DFT results

SevenNet-l3i5 (machine-learned potential) run on Sc2Ni2Si in Immm, -1.5% biaxial strain in the (001) plane (remark: without LO-TO splitting) finished: highest zone-center phonon frequency = 419 cm⁻¹
rVV10 run on ZrPtSe3Te in No. 156 (remark: without LO-TO splitting) finished: highest zone-center phonon frequency = 234 cm⁻¹